DFT results

When the reaction SiH3Cl* → SiH3* + Cl* on Ru/Si-terminated CsCl-type RuSi(110) precovered with 14.4 Si per nm² (0.97 nm² cell) is calculated with RPBE//rev-vdW-DF2 (remark: the reactant is unbound in this method, so this means little), the transition-state energy relative to the adsorbed reactant is 1.06 eV.
We ran PBEsol on HSE06 geometries on beryllium at the gallium position next to beryllium at the gallium position in GaN (charge -1, spin 1/2, about Cs symmetry, nucleus: Ga with 4 N at 1.93 to 1.98 Å, 2.88 Å from the atom with the most spin) (remark: the isotropic part lacks core polarization) and found that its A$_{iso}$(⁶⁹Ga) is -11.0 MHz and its ⁶⁹Ga anisotropic hyperfine parameter b (A∥ = a + 2b) is 0.41 MHz.